Calculated properties

crystal  case  theory  remark  Ru 3d5/2 binding energy shift relative to the substrate peak [eV]
clean (110) surface of RuAl  surface Ru atom (bonded to 6 Al and 4 Ru, and to Si of the adsorbate; level with the adsorbate-free surface's top heavy atom) beside reacted SiF4 (split into F3Si (on Ru) and F (on Al and Ru)), coverage 1.00 × 10¹⁴ cm⁻²  RPBE ΔSCF on r2SCAN+rVV10 geometries  its lab check passed, but had no case like this; other products may be lower  0.21